Formula & Space group & Theory & Small-sphere absorption in water over the 400–700 nm range [μm²/μm³] & Small-sphere absorption in water over the 700–1350 nm range [μm²/μm³] \\
\hline
HfCu$_{8}$Au$_{3}$ & R3m & r²SCAN & 16 & 4.4 \\
Y$_{2}$IrPdC & P4/mmm & r²SCAN & 21 & 8.4 \\
Zr$_{6}$MnTe$_{2}$ & P-62m & r²SCAN & 14 & 4.4 \\
ZrRu$_{2}$IrB & P4/mmm & r²SCAN & 5.0 & 4.9 \\